First-principles data

formula & symmetry & system & theory & total magnetic moment per atom [Bohr magnetons per atom] \\
\hline
ordered Fe3Ga0.5In0.5 & P4/mmm, tetragonal & at a pressure of 10 GPa & r2SCAN & 1.80 \\
Bi1 Ge2 S5 V1 & P3m1, trigonal & at a pressure of 6 GPa & rVV10 & 0.22 \\